With scalar-relativistic r2SCAN, we obtain for an isolated system of one neutral germanium atom and one neutral bromine atom (lowest electronic state obtained, classical binary collision, repulsive part of the potential only, bromine on germanium at rest, incident energy in the lab frame) (remark: not checked against measurements) a nuclear stopping cross section (at 210 eV) of 427 eV Å², a nuclear stopping cross section (at 630 eV) of 785 eV Å², a nuclear stopping cross section (at 2100 eV) of 1460 eV Å² and a nuclear stopping cross section (at 6300 eV) of 2270 eV Å².
Calculations on the gas-phase reaction Al(hmds)3 → Al(hmds)2 + hmds (hmds: bis(trimethylsilyl)amido) with ωB97M-V//PBE0-D3(BJ) (remark: not checked against measurements) yield a bond dissociation enthalpy at 298 K of 492.5 kJ/mol, a Gibbs energy of reaction at 298 K and 1 bar of 407 kJ/mol, a Gibbs energy of reaction at 500 K and 1 bar of 349 kJ/mol and a Gibbs energy of reaction at 700 K and 1 bar of 292 kJ/mol.